crystal	system	method	remark	result
freestanding Hf0.5Zr0.5O2 membrane with (010) faces and 6 cation layers, derived from the polar oIII polymorph (Pca2_1)	polar axis c, Hf and Zr in alternate planes, with 1 × (O replaced by NH) on each face per 27 Å² cell	one-shot HSE06 on r2SCAN+rVV10 orbitals and geometries	not checked against measurements; sensitive to the arrangement of H; the k-mesh can miss a band edge	electron affinity (EA) from the bulk conduction band minimum, higher-vacuum-level face 1.85 eV; electron affinity from the bulk CBM at the surface with the lower vacuum level 1.82 eV
free-standing (101) slab of tetragonal (P42/nmc) ZrO2 with 5 cation layers	indexed on a 3.6 × 3.6 × 5.2 Å cell, at +3% biaxial strain, bare	one-shot HSE06 on r2SCAN+rVV10 orbitals and geometries	not checked against measurements; it may have no barrier to the lower form; only metastable; the k-mesh can miss a band edge	bulk-referenced electron affinity (average of the two surfaces) 2.35 eV
slab model of the antipolar orthorhombic Pbca HfO2 (211) surface (free-standing, 5 cation layers)	indexed on a 10.0 × 5.2 × 5.0 Å cell, in-plane lattice relaxed, with areas as cut, bare	r2SCAN+rVV10	not checked against measurements; the k-mesh can miss a band edge	bulk-referenced electron affinity (average of the two surfaces) 2.75 eV